DFT results

hexagonal GeSi₂C₂Sn (P6₃mc), neutral Sn-on-Si antisite defect (3-fold site), calculated in a cell of 36 atoms by GGA-PBEsol → average DOS within approximately ±0.4 eV of the Fermi level 0.161 states/eV per atom
triclinic Mg₈Rh₂Au (P1̄) by HSE → average DOS within approximately ±0.4 eV of the Fermi level 0.289 states/eV per atom
Ta12V (R-3m) by SCAN+rVV10 → average DOS within approximately ±0.4 eV of the Fermi level 0.872 states/eV per atom
VPd5As (P4/mmm), Ag substituting for Pd (11-fold site), 1 in 20 by GGA-PBEsol → average DOS within approximately ±0.4 eV of the Fermi level 0.799 states/eV per atom, spin polarization near the Fermi level 60.29 %, M_tot per cell 7.492 μ_B, largest single-site spin moment (m_max) 1.687 μ_B
cubic PdPt₃Cu₄ (Im3̄m) by GGA-PBEsol (remark: doubtful: the average over energy may be far from the value at the Fermi level itself, and can even change the other way) → average DOS within approximately ±0.4 eV of the Fermi level 1.174 states/eV per atom
MgIrP (P31m), neutral O interstitial, 27-atom cell by LDA → average DOS within approximately ±0.4 eV of the Fermi level 0.275 states/eV per atom
rhombohedral Zr₂VFe₃ (R3̄m), Mo incorporated on the Zr sublattice, sublattice concentration 1/8 by r²SCAN (remark: doubtful) → average DOS within approximately ±0.4 eV of the Fermi level 0.765 states/eV per atom, spin polarization near the Fermi level 17.11 %, M_tot per cell 17.9 μ_B, largest single-site spin moment (m_max) 2.479 μ_B
tetragonal SrAu₄ZnIn (I4̄m2), neutral vacancy on the In sublattice, calculated in a cell of 28 atoms by HSE → average DOS within approximately ±0.4 eV of the Fermi level 0.271 states/eV per atom